hcp iridium | GFN1-xTB (tight binding) (remark: without LO-TO splitting) | ω_max(Γ) 108 cm^-1